* clean Si(001)-2×1, strained by +3.0% in its plane, reaction In (adatom) + Si (top layer) → In (top layer) + Si (adatom) (incorporation of an adatom), 2.51 nm² cell: RPBE//r2SCAN+rVV10 (remark: not checked against measurements; a bare dimer is flat rather than buckled in some state; its electronic state is in doubt; on this stretched face a flat dimer may be lower) incorporation energy (negative if favourable) 0.66 eV